Computed values

Within DFT (r2SCAN), HfIr<sub>2</sub>LaZr [#119] is found to have a main component V<sub>zz</sub> of the EFG tensor at Ir of -20.3 ×10²¹ V/m², an iridium electric field gradient (EFG) asymmetry parameter of 0.12, a magnitude of C<sub>Q</sub>(Ir) of 400 MHz and a highest-frequency Ir NQR line of 201 MHz.